With r²SCAN, we obtain for a neutral Ti vacancy (site 2 of 5) in Ti5V3C4 (space group Cm) (36-atom cell, from the pure elements) a defect formation enthalpy ΔHf of 5.1 eV.
Calculations on Ba2Pt2Au2BiAsSb2 (space group Pm, #6) with MS0 yield a density of states within about 0.4 eV of the Fermi energy of 0.329 states/eV per atom and an energy of mixing ΔE_mix (reference states: BaPtAuBiSb and BaPtAuAsSb, both in space group P21/m) of 8.524 meV per atom.
Calculations on Mn2ZnC (11-20) (space group R3m, #160) (film 5.6 angstroms in thickness) with HSE06 (remark: doubtful: it includes the strain energy of another functional's geometry) yield a surface energy γ of 1.8 J m⁻².
Calculations on Sr6ZnBi2 (10-10) (space group P-62m, #189) (film 15.3 angstroms in thickness) with PBEsol yield a density of states within about 0.2 eV of the Fermi energy of 0.626 states/eV per atom.